transition-state theory on rev-vdW-DF2//r2SCAN+rVV10 gives the etch step (*O)3Si(OH) + HF(g) + MeOH(g) → (*O)3SiF + CH3OH(g) + H2O(g) (HF replacing OH, with MeOH as the proton's relay) on OH-covered amorphous SiO₂ (4.1 nm⁻²) (Si site, starting Si-O bonds (Å): 1.59, 1.61, 1.64, 1.65, cell 1.45 nm²) (remark: r2SCAN+rVV10 missed its lab check on barriers; one patch of a glass that a learned potential made; one site of one small amorphous model; the products lie above the transition state; the surface is metastable, as it has a lower form) a log10 of the rate constant of crossing the barrier in s⁻¹ (from the adsorbed state, 25 °C) of -4.4, a log10 of the rate constant of crossing the barrier in s⁻¹ (from the adsorbed state, 250 °C) of 2.6 and a log10 of the rate constant of crossing the barrier in s⁻¹ (from the adsorbed state, 600 °C) of 6.3. optB88-vdW//rev-vdW-DF2 gives Al(C2H5)Cl2 adsorbed on Al/Ir-terminated IrAl(110) (remark: the same calculation in rev-vdW-DF2 missed its lab check on binding energies) a harmonic free energy of adsorption at 10 Pa (200 °C) of -0.67 eV, a harmonic free energy of adsorption at 10 Pa (300 °C) of -0.40 eV and a harmonic free energy of adsorption at 10 Pa (400 °C) of -0.12 eV. PBEsol + transition-state theory with r2SCAN vibrations gives the Si adatom on Pd₂Si(112̄1) (Fe₂P-type, Pd/Si-terminated) (surface atoms displaced to the lowest-energy structure found in the as-cut cell) (remark: the same calculation in r2SCAN missed its lab check on pure metals' adatoms; the vibrations may not be converged with the k-points; the crystal distorts easily, so it may depend on the cell; may be far off, as the crystal is nearly unstable; the path runs obliquely to this direction) a log10 of the defect's own diffusion coefficient in cm²/s at 300 °C (along [11-2]) of -7.8, a log10 of the surface mass-transport diffusivity δD in cm³/s at 100 °C (along [11-2], stoichiometric crystal) of -31.2, a log10 of the surface mass-transport diffusivity δD in cm³/s at 300 °C (along [11-2], stoichiometric crystal) of -23.8 and a log10 of the surface mass-transport diffusivity δD in cm³/s at 400 °C (along [11-2], stoichiometric crystal) of -21.8. PBEsol + harmonic transition-state theory on rescaled r2SCAN geometries and vibrations gives Sᵢ diffusion in cubic NiAl (nickel monoaluminide) (#221) (at 1 bar S₂, assuming a dilute solution and no compound formation) (remark: not checked against measurements; the small cell strains the saddle, raising its energy) a log10 of the permeability in atoms/(m s) (100 °C) of -28.7, a log10 of the permeability in atoms/(m s) (400 °C) of -8.0 and a log10 of the permeability in atoms/(m s) (800 °C) of 1.5. RPBE//rev-vdW-DF2 gives CHC(ads) → C2(ads) + H(ads) on Si-terminated Mo₅Si₃(110) (remark: the barrier may be far too high, as the path may not begin at the reactant's lowest pose) an activation barrier from the adsorbed reactant of 1.75 eV. ωB97M-V//ωB97X-D3(BJ) gives the reactant complex of the gas-phase ligand exchange Ir(MeCp)(chd) + AlH3 → IrH(chd) + AlH2(MeCp) (singlet; chd: 1,3-cyclohexadiene) (remark: not checked against measurements) an enthalpy at 298 K relative to the separated reactants of -57.6 kJ/mol. r2SCAN+rVV10 gives the reaction Si-N + NH3 → Si-NH2 + H-N of one molecule with one Si-N bond in Si₃N₄ in the amorphous state (one typical bond, r = 1.84 Å, θ(Si–N–Si) = 102°/118° to it, nearest neighbors of attacked Si: 4 N, of leaving N: 3 Si) (remark: barely checked against measurements; a learned potential made the glass; other bonds change too; probably about 0.2 eV too low, to judge by coupled cluster on molecules; the highest of 2 saddles; the molecule is no longer intact at the start; a higher saddle may lie on the way) an activation barrier (from the molecule's lowest state beside the bond) of 0.50 eV. a collision-limit estimate on ωB97M(2)//PBE0-D3(BJ) predicts that the gas-phase reaction AsCl2(NEtMe) → AsCl2 + NEtMe (remark: not checked against measurements) has a log10 of an upper bound on the high-pressure rate constant in s⁻¹ (200 °C) of -9.0, a log10 of an upper bound on the high-pressure rate constant in s⁻¹ (300 °C) of -4.0 and a log10 of an upper bound on the high-pressure rate constant in s⁻¹ (400 °C) of -0.5. HSE06 gives oxygen vacancy with incorporated nitrogen near the interface between amorphous HfO₂ and the amorphous In₃GaZn₂O₈ beneath it (6.4 Å deep in a-In₃GaZn₂O₈, measured from interface 1) (remark: one site in one model) a net spin moment (charge state +1) of 0.00 μB, a length of the N atom's shortest bond, to O (charge state +1) of 1.507 Å and an intrinsic atomic orbital (IAO) charge of the N atom (charge state +1) of -0.70 e. B2GP-PLYP-D3(BJ)//ωB97X-D3(BJ) predicts that the gas-phase dissociative ionization e⁻ + AlI → Al⁺ + I + 2 e⁻ (remark: not checked against measurements) has a thermochemical threshold energy at 0 K of 9.58 eV. ωB97M-V//ωB97X-D3(BJ) gives the gas-phase ion-pair formation e⁻ + Si(tBu)Cl2 → Si(tBu)Cl⁺ + Cl⁻ + e⁻ (remark: not checked against measurements) a thermochemical threshold energy at 0 K of 7.77 eV. optB88-vdW//rev-vdW-DF2 predicts that the reaction Mo(OH)* + H* → Mo* + H2O* on Mo/Si-terminated tetragonal MoSi2(110) (remark: the same calculation in rev-vdW-DF2 missed its lab check; the saddle is only one stage's, and another may be higher; DFT didn't follow the whole path) has an activation barrier from the separately adsorbed reactants of 1.48 eV. r²SCAN predicts that a Ga atom (bonded to 4 O; 3.40 Å from the defect) at an O vacancy holding one H (charge +1; as H on metal; the missing O was bonded to 1 In and 3 Zn; nearest metals Zn at 1.9 Å, Zn at 2.3 Å, In at 2.6 Å, Zn at 2.9 Å and Ga at 3.2 Å) in a-InGaZnO₄ model prepared by cooling at 270 K/ps (remark: such values missed their lab check; a learned potential made the glass; includes a lasting rearrangement of the glass) has a quadrupole coupling C_Q of ⁷¹Ga of 32.1 MHz and a field-gradient asymmetry η of 0.26. r2SCAN+rVV10 with PBEsol's Born charges and ε∞ gives SrTiO₃ crystallized in a perovskite lattice ((110) film clamped to the lattice of SrRuO3, space group Cc, pseudocubic axes a ≤ b, single domain at 0 K and fixed strain) (remark: this method missed its lab check; a very soft mode makes the permittivity uncertain normal to the film; functionals disagree over twofold along one direction; functionals disagree on how polar it is; the cell is polar, so this may be a frozen ferroelectric's response; its symmetry isn't settled; omits the quantum motion that keeps real SrTiO3 non-polar) a mean static permittivity of 401, a static permittivity normal to the film of 401, a static permittivity along a of 485, a static permittivity along b of 485 and a static permittivity along c of 233. HSE06 on r2SCAN+rVV10 geometries predicts that polar orthorhombic (Pca21) HfO2 with C on 6.25% of the cation sites (stress-free, one quasi-random Hf30C2O64 cell, lowest unconstrained path found for polarization reversal in 32 formula units) has a theoretical band gap (at the transition state) of 4.76 eV. CCSD(T)//ωB97X-D3(BJ) gives Hf–NH₃ bond cleavage in gas-phase Hf(NH₃) (remark: not checked against measurements; an atom's spin-orbit lowering may be too small) a bond dissociation energy at 0 K of 0.57 eV. transition-state theory on r2SCAN+rVV10 predicts that one NO molecule in hydrogenated amorphous silicon nitride (SiN:H) with 20% H (modelled as Si44N62H26) (at one cell's bottleneck, centred 1.28 Å from the nearest atom of the undisturbed glass, closest contact O to H 2.04 Å) (remark: not checked against measurements; the glass is a bond-switching model; the search can miss sites where the gas takes an electron or reacts; for the intact gas, which may also react with the glass; the gas reacts beyond the saddle; uncertain by an order of magnitude or more; a real film may be far more permeable) has a log10 of the permeability in mol/(m s Pa) (that cell's, dilute gas, 25 °C) of -60.2, a log10 of the permeability in mol/(m s Pa) (that cell's, dilute gas, 200 °C) of -43.8 and a log10 of the permeability in mol/(m s Pa) (that cell's, dilute gas, 400 °C) of -35.4. PBE0-D3(BJ) on r2SCAN+rVV10 geometries predicts that the reaction P-O + H2O → P-OH + H-O of one molecule with one P-O bond in B- and P-doped silica glass with B:P:Si = 3:2:14 (simulated as Si₂₈B₆P₄O₇₅) (avg. over 3 typical bond sites) (remark: barely checked against measurements; the glass is a bond-switching model; probably about 0.2 eV too low, to judge by coupled cluster on molecules; the H passes by way of another atom; includes the molecule's move from another atom, where it may react more easily; at some sites a higher saddle may lie on the way) has an activation barrier (from the molecule's lowest state beside the bond) of 1.97 eV. PBE0-D3(BJ)//ωB97X-D3(BJ) gives the gas-phase ion-pair formation e⁻ + WF2(OH) → WF2⁺ + OH⁻ + e⁻ (remark: not checked against measurements; a ground state's spin is unsure) a thermochemical threshold energy at 0 K of 11.29 eV. HSE06 predicts that a Si dangling bond (backed by three O) with added H near the interface of nitrided SiO2 on Si0.75Ge0.25(110) strained to Si (6.1 Å into the amorphous SiO2 from interface 1) (remark: one site in one model; a lower structure may be missing; this method missed its lab check) has a binding energy (positive if bound) relative to a free H atom (charge 0 before and after) of 4.21 eV, a binding energy (positive if bound) relative to a free H atom (Fermi level at the VBM of Si0.75Ge0.25) of 4.12 eV, a binding energy (positive if bound) relative to a free H atom (Fermi level at mid-gap of Si0.75Ge0.25) of 4.21 eV and a binding energy (positive if bound) relative to a free H atom (Fermi level at the CBM of Si0.75Ge0.25) of 4.21 eV. PBE0-D3(BJ) gives the gas-phase reaction NbCl5 → NbCl4 + Cl a Nb-Cl distance to the leaving ligand in the reactant of 2.312 Å, a total Wiberg-Mayer bond order to the leaving ligand of 0.95, a relaxed force constant of the bond that breaks of 216 N/m, a Bader charge on the leaving ligand in the reactant of -0.51 e and an electronic dissociation energy to unrelaxed fragments of 358 kJ/mol. r2SCAN ΔSCF predicts that a Ga atom (with a share of the trapped electrons; neighbours O at 1.88, 1.88 and 1.94 Å; nearest metal In at 2.84 Å; 1.5 Å from the defect) at an O vacancy (charge 0; the missing O was bonded to 2 In and 1 Ga; nearest metals Ga at 1.5 Å, In at 1.8 Å, In at 2.5 Å, Ga at 3.4 Å and Zn at 3.5 Å) in amorphous phase of In-Ga-Zn-O with 3:1:2 cation stoichiometry (remark: not checked against measurements; a learned potential made the glass) has a core-level Ga 2p binding-energy shift (relative to its element's mean in the defect-free film) of -0.14 eV. transition-state theory on rev-vdW-DF2//r2SCAN+rVV10 (no better than guessing on published processes) gives the initial uptake of trichloro(cyclopentadienyl)hafnium after the inhibitor bis(dimethylamino)dimethylsilane (100 Pa; a full layer wherever it stays) on bare Cu(111) versus amorphous HfO2 with 6.7 OH per nm² (precursor at 10 Pa) (remark: this method missed its lab check on sticking probabilities; first steps on ideal surfaces, not a film's selectivity; one patch of a glass that a learned potential made; the limits are for a further step that takes 1 s or no time; this approach missed its lab check on selectivity; uptake on HfO2 is rough) a lower limit of log10 of the uptake rate on Cu(111) over that on HfO2 (150 °C) of 5.0, a lower limit of log10 of the uptake rate on Cu(111) over that on HfO2 (250 °C) of 1.3, a lower limit of log10 of the uptake rate on Cu(111) over that on HfO2 (350 °C) of -1.2, a upper limit of log10 of the uptake rate on Cu(111) over that on HfO2 (150 °C) of 14.6, a upper limit of log10 of the uptake rate on Cu(111) over that on HfO2 (250 °C) of 11.9 and a upper limit of log10 of the uptake rate on Cu(111) over that on HfO2 (350 °C) of 9.8. ωB97M-V//ωB97X-D3(BJ) predicts that gaseous CaMe (name: methylcalcium) has a change in the cation's energy on relaxing from the neutral's geometry of -0.04 eV and a change in the anion's energy on relaxing from the neutral's geometry of -0.02 eV. RPBE//r2SCAN+rVV10 predicts that the reaction HI(g) → I(surface) + 1/2 H2(g) on initially bare Cu(111), after adsorbing 1.5 I per nm² (0.66 nm² cell) (remark: r2SCAN+rVV10 missed its lab check) has a mean reaction energy (from zero up to this coverage) of -1.14 eV. HSE06 gives Nbᵢ in Si (silicon) (charge 0, spin 1/2, about C3v symmetry, nucleus: Si with 4 Si at 2.31 to 2.40 Å and 1 Nb at 2.52 Å, 2.52 Å from the atom with the most spin) (remark: sensitive to the k-mesh; rough, as it's sensitive to the k-mesh; the isotropic part lacks core polarization) an isotropic ²⁹Si hyperfine coupling a of 29.8 MHz and an axial ²⁹Si hyperfine coupling b (A∥ = a + 2b) of -1.39 MHz. harmonic transition-state theory on optB88-vdW//rev-vdW-DF2 gives NH₂N* → NH₂* + N* on the Hf/N-terminated HfN(100) surface (remark: the same calculation in rev-vdW-DF2 missed its lab check on barriers; the program warned about an electronic state) a log10 of the forward rate constant in s⁻¹ (200 °C) of 6.4, a log10 of the forward rate constant in s⁻¹ (300 °C) of 7.7, a log10 of the forward rate constant in s⁻¹ (400 °C) of 8.5 and a log10 of the backward rate constant in s⁻¹ (300 °C, per site at unit coverages) of -2.9. CCSD(T)//ωB97X-D3(BJ) gives the removal of one chlorine atom from an isolated MnO₂Cl molecule to leave MnO₂ (remark: not checked against measurements; some of this molecule's thresholds have a large triples correction; a ground state's spin is unsure; spin-contaminated) a bond dissociation energy at 0 K of 3.43 eV. r2SCAN+rVV10 on r2SCAN geometries predicts that cleavage through a sheet of interstitial H in the (111) plane of C (Fd-3m) (18.24 H per nm² or 1 per primitive cell of the plane, neutral cell, cut between atomic planes 1.54 Å apart) (remark: not checked against measurements; the guests by themselves already part the crystal) has a change in the rigid work of separation per H atom (from the pure crystal's) of -3.98 eV, a peak traction (in rigid separation, estimated at r2SCAN's peak opening) of 2.15 GPa and a relative change in the peak traction (from the pure crystal's, estimated at r2SCAN's peak opening) of -98.0 %. CCSD(T)//ωB97X-D3(BJ) gives the gas-phase dissociative electron attachment e⁻ + MoOCl2 → MoOCl + Cl⁻ (remark: not checked against measurements; some of this molecule's thresholds have a large triples correction) a thermochemical threshold energy at 0 K of 0.82 eV. ωB97X-D3(BJ) predicts that the gas-phase reaction Ru(C6H6) + Si(OH)4 → RuH(OSi(OH)3)(C6H6) (second reactant: a molecular model of a silanol, in a model with no Si-H; surface modeled: silica) has a Hirshfeld charge on the Ru in the product of 0.41 e. PBEsol + Landauer transport gives the Σ43 (335)[1-10] symmetric tilt grain boundary in fcc Au (remark: the same calculation in r2SCAN missed its lab check; a lower structure may exist) a specific resistance of 0.216 fΩ m², a mean electron reflection probability of 15.6 % and a Landauer conductance per area of 0.7229 ×10¹⁵ S/m².